Simulation summary

Q: What does RPBE on rescaled PBEsol geometries give for an unsupported 0.79-nm-thick nanosheet with (0001) faces, made of Co (space group No. 194) (thickness of 4 atomic planes) (remark: a lower magnetic state may have been missed)?
A: The largest local magnetic moment on any atom is 1.76 Bohr magnetons, the lowest site magnetic moment (largest moment taken as positive) is 1.71 Bohr magnetons and the sum of local magnetic moments per 4-atom cell is 6.94 Bohr magnetons.

Q: What does ωB97M-V/SMD//B3LYP-D4 give for the second transition state in the aqueous cleavage of the Si-Ge bond of Si(GeH3)(OH)2-GeH3 (a cluster model of SiGe) by OH⁻ with N(CH3)4⁺ (3 further explicit waters, etchant at 1 mol/L, its parts already together, associative path; at this point: Si-Ge breaks)?
A: The Wiberg bond index (WBI) for the Si-Ge bond to the departing group is 0.34, the partial charge on the central Si from IAO population analysis is 1.44 e and the charge of the departing Ge atom in the intrinsic atomic orbital basis is -0.28 e.

Task: estimate the RPBE on r²SCAN geometries result for Co migration by the vacancy mechanism in WSi2 (space group I4/mmm) (on Si's site, paired with a vacancy of Si) (remark: not checked against measurements; activation energies built on it missed their lab check).
Answer: Em in the (001) plane 0.29 eV, upper bound on the 3D migration barrier 1.90 eV and highest saddle-point energy for solute jumps, relative to the most stable solute–vacancy pair 0.10 eV

Q: What does r2SCAN give for fcc Cu(100) with an ordered adlayer of one O atom per two primitive surface cells (c(2×2) pattern, 13 Å² surface cell) (remark: the layer's order was imposed)?
A: The average Cu-O bonding distance, added atoms to substrate atoms is 1.92 angstrom.